amorphous ternary oxide containing gallium and zinc in a mole ratio of 1 to 2, O atom (bonded to 2 Ga and 1 Zn; 2.50 Å from the defect) at an O vacancy (charge +2; the missing O was bonded to 2 Ga and 1 Zn; nearest metals Zn at 2.8 Å, Ga at 2.9 Å, Ga at 3.0 Å, Zn at 3.0 Å and Ga at 3.3 Å) by r²SCAN (remark: such values missed their lab check; a learned potential made the glass; includes a lasting rearrangement of the glass) → quadrupole coupling C_Q of ¹⁷O 3.98 MHz, field-gradient asymmetry η 0.54
amorphous In-Zn oxide (In:Zn = 1:3), O atom (bonded to 1 In and 3 Zn at 1.95 to 2.28 Å) (the lower in coupling of 2 such), defect-free, quenched sample 5 by HSE06 on r2SCAN geometries (remark: such values missed their lab check; a learned potential made the glass) → quadrupole coupling C_Q of ¹⁷O 2.91 MHz
In-Ga-Zn oxide (amorphous, 1:3:2 metal atomic ratio), O atom (bonded to 1 Ga and 2 Zn at 1.80 to 1.99 Å), pristine, quenched model 8 by HSE06 on r2SCAN geometries (remark: such values missed their lab check; a learned potential made the glass) → quadrupole coupling C_Q of ¹⁷O 3.86 MHz
amorphous ternary oxide containing gallium and zinc in a mole ratio of 1 to 1, O atom (bonded to 1 Ga and 3 Zn; 3.14 Å from the defect) at interstitial H (charge -1; as a hydroxyl; nearest metals Ga at 2.4 Å, Zn at 2.5 Å, Zn at 2.5 Å, Ga at 2.8 Å and Ga at 3.0 Å) by LAK on r2SCAN geometries (remark: such values missed their lab check; a learned potential made the glass; metals trap two of the electrons) → quadrupole coupling C_Q of ¹⁷O 3.80 MHz
amorphous In-Ga-Zn oxide (In:Ga:Zn = 4:1:1), O atom (bonded to 4 In at 2.23 to 2.31 Å), defect-free, quenched sample 7 by HSE06 on r2SCAN geometries (remark: such values missed their lab check; a learned potential made the glass) → quadrupole coupling C_Q of ¹⁷O -2.10 MHz
amorphous ternary oxide containing indium and gallium in a mole ratio of 1 to 5, O atom (bonded to 3 Ga at 1.82 to 2.02 Å), pristine, quenched model 8 by r²SCAN (remark: such values missed their lab check; a learned potential made the glass) → quadrupole coupling C_Q of ¹⁷O 3.24 MHz, field-gradient asymmetry η 0.77
amorphous ternary oxide containing indium and zinc in a mole ratio of 5 to 1, O atom (neighbours In at 2.05 Å (which has 5 O), In at 2.16 Å (5 O), Zn at 2.16 Å (5 O), Zn at 2.30 Å (4 O); 2.85 Å from the defect) at an O vacancy holding one H (charge +1; as H on metal; the missing O was bonded to 2 In and 1 Zn; nearest metals Zn at 1.9 Å, In at 2.2 Å, In at 2.5 Å, Zn at 3.2 Å and In at 3.2 Å) by r²SCAN (remark: such values missed their lab check; a learned potential made the glass) → quadrupole coupling C_Q of ¹⁷O 3.29 MHz, field-gradient asymmetry η 0.73
amorphous ternary oxide containing gallium and zinc in a mole ratio of 2 to 1, O atom (bonded to 2 Ga and 1 Zn; 3.26 Å from the defect) at interstitial H (charge +1; as a hydroxyl; nearest metals Zn at 2.4 Å, Ga at 2.4 Å, Ga at 2.5 Å, Zn at 2.6 Å and Ga at 2.7 Å) by r²SCAN (remark: such values missed their lab check; a learned potential made the glass) → quadrupole coupling C_Q of ¹⁷O 5.91 MHz, field-gradient asymmetry η 0.33
amorphous ternary oxide containing indium and zinc in a mole ratio of 2 to 1, O atom (bonded to 3 In and 1 Zn; 2.71 Å from the defect) at an O vacancy holding two H (charge +2; as one H on metal and a hydroxyl; the missing O was bonded to 4 In; nearest metals In at 1.9 Å, In at 2.0 Å, In at 2.4 Å, In at 2.6 Å and In at 3.3 Å) by HSE06 on r2SCAN geometries (remark: such values missed their lab check; a learned potential made the glass; includes a lasting rearrangement of the glass) → quadrupole coupling C_Q of ¹⁷O 1.93 MHz
In-Ga-Zn oxide (amorphous, 3:2:1 metal atomic ratio), O atom (bonded to 2 In and 1 Ga at 1.84 to 2.15 Å), pristine, quenched model 4 by r²SCAN (remark: such values missed their lab check; a learned potential made the glass) → quadrupole coupling C_Q of ¹⁷O 5.21 MHz, field-gradient asymmetry η 0.50
amorphous ternary oxide containing indium and gallium in a mole ratio of 2 to 1, O atom (bonded to 2 In and 1 Ga; 2.94 Å from the defect) at an O vacancy holding one H (charge +1; as H on metal; the missing O was bonded to 4 In; nearest metals In at 2.1 Å, In at 2.1 Å, In at 2.4 Å, In at 2.5 Å and Ga at 3.4 Å) by HSE06 on r2SCAN geometries (remark: such values missed their lab check; a learned potential made the glass) → quadrupole coupling C_Q of ¹⁷O 4.35 MHz
In-Ga-Zn oxide (amorphous, 2:1:3 metal atomic ratio), O atom (bonded to 2 In and 1 Ga at 1.84 to 2.31 Å), pristine, quenched model 6 by r²SCAN (remark: such values missed their lab check; a learned potential made the glass; the sign means little, as η is near 1) → quadrupole coupling C_Q of ¹⁷O -4.92 MHz, field-gradient asymmetry η 0.98
non-crystalline Ga2O3, O atom (bonded to 3 Ga at 1.83 to 2.02 Å), pristine, quenched model 6 by r²SCAN (remark: such values missed their lab check; a learned potential made the glass) → quadrupole coupling C_Q of ¹⁷O 5.59 MHz, field-gradient asymmetry η 0.73
amorphous ternary oxide containing indium and zinc in a mole ratio of 1 to 2, O atom (bonded to 3 In and 1 Zn at 2.04 to 2.29 Å), pristine, quenched model 3 by HSE06 on r2SCAN geometries (remark: such values missed their lab check; a learned potential made the glass) → quadrupole coupling C_Q of ¹⁷O 2.80 MHz
In-Ga-Zn oxide (amorphous, 1:2:1 metal atomic ratio), O atom (bonded to 2 In, 1 Ga and 1 Zn; 2.27 Å from the defect) at an O vacancy with one H 2.3 Å away (charge -1; as H on metal; the missing O was bonded to 1 In, 2 Ga and 1 Zn; the metals nearest to the vacant site are Ga at 1.6 Å, In at 1.7 Å, Ga at 2.5 Å, Zn at 2.6 Å and In at 3.7 Å) by HSE06 on r2SCAN geometries (remark: such values missed their lab check; a learned potential made the glass; metals trap two of the electrons, and in HSE06 such forms are almost never as stable as charge +1) → quadrupole coupling C_Q of ¹⁷O -3.59 MHz
amorphous phase of InGaZnO4 (3 K/ps quench), O atom (bonded to 1 In, 1 Ga and 1 Zn; 3.81 Å from the defect) at an O vacancy holding one H (charge -1; as H on metal; the missing O was bonded to 2 In and 1 Zn; nearest metals In at 1.8 Å, In at 1.9 Å, Zn at 2.2 Å, Ga at 3.3 Å and Zn at 3.5 Å) by LAK on r2SCAN geometries (remark: such values missed their lab check; a learned potential made the glass; it may ionize in a larger cell; metals trap two of the electrons, and in HSE06 such forms are almost never as stable as charge +1) → quadrupole coupling C_Q of ¹⁷O 5.01 MHz
amorphous In-Ga-Zn oxide (In:Ga:Zn = 3:1:1), O atom (bonded to 4 In at 2.16 to 2.35 Å), defect-free, quenched sample 8 by r²SCAN (remark: such values missed their lab check; a learned potential made the glass) → quadrupole coupling C_Q of ¹⁷O 3.26 MHz, field-gradient asymmetry η 0.36
In-Ga-Zn oxide (amorphous, 1:3:6 metal atomic ratio), O atom (bonded to 1 Ga and 3 Zn; 2.86 Å from the defect) at an O vacancy holding one H (charge -1; as H on metal; the missing O was bonded to 1 Ga and 2 Zn; nearest metals Ga at 1.8 Å, Zn at 1.9 Å, Zn at 2.5 Å, Ga at 2.9 Å and Zn at 3.4 Å) by r²SCAN (remark: such values missed their lab check; a learned potential made the glass; it may ionize in a larger cell; metals trap two of the electrons, and in HSE06 such forms are almost never as stable as charge +1) → quadrupole coupling C_Q of ¹⁷O -1.97 MHz, field-gradient asymmetry η 0.79
In-Ga-Zn oxide (amorphous, 1:4:1 metal atomic ratio), O atom (bonded to 2 In and 1 Ga at 1.82 to 2.12 Å), pristine, quenched model 8 by r²SCAN (remark: such values missed their lab check; a learned potential made the glass) → quadrupole coupling C_Q of ¹⁷O 5.10 MHz, field-gradient asymmetry η 0.55
non-crystalline In2O3, O atom (bonded to 4 In at 2.13 to 2.27 Å), pristine, quenched model 7 by HSE06 on r2SCAN geometries (remark: such values missed their lab check; a learned potential made the glass) → quadrupole coupling C_Q of ¹⁷O 1.82 MHz
In-Ga-Zn oxide (amorphous, 2:3:1 metal atomic ratio), O atom (bonded to 3 In and 1 Zn; 3.13 Å from the defect) at an O vacancy (charge 0; the missing O was bonded to 3 In; nearest metals In at 1.8 Å, In at 2.0 Å, In at 2.5 Å, Zn at 3.4 Å and Ga at 3.5 Å) by r²SCAN (remark: such values missed their lab check; a learned potential made the glass) → quadrupole coupling C_Q of ¹⁷O 1.29 MHz, field-gradient asymmetry η 0.70
amorphous ternary oxide containing indium and zinc in a mole ratio of 1 to 5, O atom (bonded to 1 In and 3 Zn at 1.91 to 2.23 Å), pristine, quenched model 4 by r²SCAN (remark: such values missed their lab check; a learned potential made the glass) → quadrupole coupling C_Q of ¹⁷O 2.57 MHz, field-gradient asymmetry η 0.71
In-Ga-Zn oxide (amorphous, 1:1:2 metal atomic ratio), O atom (bonded to 1 In, 1 Ga and 1 Zn; 2.96 Å from the defect) at an O vacancy holding one H (charge +1; as H on metal; the missing O was bonded to 1 Ga and 2 Zn; nearest metals Ga at 1.9 Å, Zn at 1.9 Å, Zn at 2.5 Å, Ga at 3.3 Å and Zn at 3.4 Å) by HSE06 on r2SCAN geometries (remark: such values missed their lab check; a learned potential made the glass) → quadrupole coupling C_Q of ¹⁷O 4.46 MHz
amorphous ternary oxide containing gallium and zinc in a mole ratio of 5 to 1, O atom (neighbours Ga at 1.84 Å (which has 4 O), Ga at 1.98 Å (4 O), Ga at 2.12 Å (5 O), Ga at 2.25 Å (5 O); 2.4 Å from the defect) at an O vacancy holding two H (charge 0; as two H on metals; the missing O was bonded to 3 Ga; nearest metals Ga at 1.7 Å, Ga at 1.9 Å, Ga at 2.1 Å, Zn at 2.9 Å and Ga at 3.0 Å) by LAK on r2SCAN geometries (remark: such values missed their lab check; a learned potential made the glass) → quadrupole coupling C_Q of ¹⁷O -3.83 MHz, field-gradient asymmetry η 0.48